(0001) surface of AlN with three fluorine atoms for every four outermost aluminum atoms, surface Al atom (bonded to F and 3 N; 1.7 Å below the adsorbate-free surface's top heavy atom; one of 2 alike) beside intact adsorbed HfCl4, coverage 1.00 per nm²; r²SCAN ΔSCF on r²SCAN+rVV10 geometries (remark: its lab check passed, but had no case like this; the slab has an unscreened polarization field; the slab's own field lowers the top's lines by roughly 0.55 eV against the substrate's; a bond of the surface opens); core-level Al 2p3/2 binding-energy shift (relative to the substrate's own line) -0.31 eV; initial-state part of the Al 2p3/2 shift (relative to the substrate's own line) -0.70 eV
α-cristobalite SiO$_{2}$(101) surface with 4.9 single silanol groups per nm², Al atom (bonded to H and 2 C, and to O of the surface) of intact adsorbed AlHMe2, coverage 0.61 per nm²; PBEsol ΔSCF on r²SCAN+rVV10 geometries (remark: not checked against measurements); core-level Al 2p3/2 binding-energy shift (relative to Al bonded to H and 2 C in gaseous AlHMe2) -1.18 eV
clean α-Al$_{2}$O$_{3}$(0001), surface Al atom (bonded to 3 O, and to F of the adsorbate; 0.2 Å above the adsorbate-free surface's top heavy atom) beside intact adsorbed hexafluorobutadiene, coverage 0.73 per nm²; PBEsol ΔSCF on r²SCAN+rVV10 geometries (remark: its lab check passed, but had no case like this); core-level Al 2p3/2 binding-energy shift (relative to the substrate's own line) 0.41 eV
bare RuAl(110), surface Al atom (bonded to 6 Ru and 3 Al, and to Cl of the adsorbate; level with the adsorbate-free surface's top heavy atom) beside reacted ClF3 (split into Cl (on Al and Ru), F (on Al and Ru) and 2 × F (on Al)), coverage 1.00 per nm²; RPBE ΔSCF on r²SCAN+rVV10 geometries (remark: its lab check passed, but had no case like this; other products may be lower); core-level Al 2p3/2 binding-energy shift (relative to the substrate's own line) 0.63 eV
bare Si(100), with buckled dimers (p(2×2)), Al atom (in C4H10AlO; bonded to O and C, and to Si of the surface) of reacted AlMe2(OiPr) (split into C4H10AlO (on Si) and CH3 (on Si)), coverage 0.85 per nm²; PBEsol ΔSCF on r²SCAN+rVV10 geometries (remark: not checked against measurements; other products may be lower); core-level Al 2p3/2 binding-energy shift (relative to Al bonded to O and 2 C in gaseous AlMe2(OiPr)) -0.31 eV
bare NiAl(110), surface Al atom (bonded to 6 Ni and 2 Al, and to N of the adsorbate; 0.3 Å above the adsorbate-free surface's top heavy atom; one of 2 alike) beside intact adsorbed SiMe2(NMe2)2, coverage 1.08 per nm²; PBEsol ΔSCF on r²SCAN+rVV10 geometries (remark: its lab check passed, but had no case like this); core-level Al 2p3/2 binding-energy shift (relative to the substrate's own line) 0.28 eV
NH$_{2}$- and NH-covered beta-phase Si$_{3}$N$_{4}$(0001) (6.0 and 6.0 per nm², respectively), Al atom (bonded to 3 Cl, and to N of the surface) of intact adsorbed AlCl3, coverage 0.67 per nm²; HSE06 ΔSCF on r²SCAN+rVV10 geometries (remark: not checked against measurements); core-level Al 2p3/2 binding-energy shift (relative to Al bonded to 3 Cl in gaseous AlCl3) -3.77 eV
a-InGaZnO$_{4}$ with OH coverage of 6.9 nm⁻², Al atom (in C2H6Al; bonded to 2 C, and to 2 O of the surface) of reacted AlMe3 (split into C2H6Al (on O) and CH3 (on Ga)), coverage 0.86 per nm²; r²SCAN ΔSCF on r²SCAN+rVV10 geometries (remark: not checked against measurements; one small patch, and a learned potential made the glass; the surface is metastable, as it has a lower form; other products may be lower); core-level Al 2p3/2 binding-energy shift (relative to Al bonded to 3 C in gaseous AlMe3) -1.51 eV; initial-state part of the Al 2p3/2 shift (relative to Al bonded to 3 C in gaseous AlMe3) -0.38 eV; final-state (screening) part of the Al 2p3/2 shift (relative to Al bonded to 3 C in gaseous AlMe3) -1.13 eV